We ran DFT-PBE on Rb<sub>3</sub>NaO<sub>12</sub> [#121] (remark: doubtful) and found that its density of states N(E) averaged over approximately E<sub>F</sub> ± 0.4 eV is 0.635 states/eV per atom. We ran DFT-PBE on a Sc atom occupying a Zr lattice site in ZrNbC<sub>2</sub> [#166] (doped with 14.3% scandium) and found that its density of states N(E) averaged over approximately E<sub>F</sub> ± 0.4 eV is 0.303 states/eV per atom. We ran DFT-PBEsol on tetragonal BaZn<sub>2</sub>As<sub>2</sub> and found that its density of states N(E) averaged over approximately E<sub>F</sub> ± 0.4 eV is 0.075 states/eV per atom. We ran DFT-PBE on Ir<sub>4</sub>Pd<sub>2</sub>ZnCuB<sub>4</sub> [#1] and found that its density of states N(E) averaged over approximately E<sub>F</sub> ± 0.4 eV is 0.327 states/eV per atom and its mixing energy relative to Ir<sub>2</sub>PdCuB<sub>2</sub> and Ir<sub>2</sub>PdZnB<sub>2</sub> in the Cc structure is -2.648 meV/atom.